DFT results

HSE06-D3(BJ) on r²SCAN+rVV10 geometries gives 1L-WS₂ on polar 1L-CuBiP₂S₆ (2×2 on 1×1 cells, the polar layer strained to fit, the polar layer's dipole away from WS2, which lies on its side without the Cu) (remark: not checked against measurements) an out-of-plane electrostatic potential difference Δφ, vacuum above minus below of -0.291 V.

HSE06-D3(BJ) on r²SCAN+rVV10 geometries predicts that monolayer PtSe2 on a polar monolayer of CuInP2Se6 (√3×√3 on 1×1 cells, rotated by 30°, the polar layer strained to fit, the polar layer's dipole away from PtSe2, which lies on its side without the Cu) (remark: not checked against measurements) has an out-of-plane electrostatic potential difference Δφ, vacuum above minus below of -0.517 V.

HSE06-D3(BJ) on r²SCAN+rVV10 geometries predicts that 1L-HfS₂ on polar 1L-CuInP₂S₆ (√3×√3 on 1×1 cells, rotated by 30°, the polar layer strained to fit, the polar layer's dipole towards HfS2, which lies on its side with the Cu) (remark: not checked against measurements) has an out-of-plane electrostatic potential difference Δφ, vacuum above minus below of 0.617 V.

HSE06-D3(BJ) on r²SCAN+rVV10 geometries predicts that 1L-MoS₂ on polar 1L-CuInP₂S₆ (2×2 on 1×1 cells, the polar layer strained to fit, the polar layer's dipole away from MoS2, which lies on its side without the Cu) (remark: not checked against measurements) has an out-of-plane electrostatic potential difference Δφ, vacuum above minus below of -0.516 V.

HSE06-D3(BJ) on r²SCAN+rVV10 geometries gives monolayer BN on a polar monolayer of α-In2Se3-type In2Te3 (√3×√3 on 1×1 cells, rotated by 30°, the polar layer strained to fit, the polar layer's dipole towards BN, which lies on its fourfold side) (remark: not checked against measurements) an out-of-plane electrostatic potential difference Δφ, vacuum above minus below of 1.203 V.

HSE06-D3(BJ) on r²SCAN+rVV10 geometries gives polar α-In₂Se₃-type monolayer Ga₂S₃ covered with a monolayer of PtS₂ (1×1 on 1×1 cells, the polar layer strained to fit, the polar layer's dipole towards PtS2, which lies on its fourfold side) (remark: not checked against measurements) an out-of-plane electrostatic potential difference Δφ, vacuum above minus below of 1.564 V.

HSE06-D3(BJ) on r²SCAN+rVV10 geometries gives monolayer GaSe-type AlS on a polar monolayer of α-In2Se3 (2×2 on √3×√3 cells, rotated by 30°, the polar layer strained to fit, the polar layer's dipole towards GaSe-type AlS, which lies on its fourfold side) (remark: not checked against measurements) an out-of-plane electrostatic potential difference Δφ, vacuum above minus below of 1.403 V.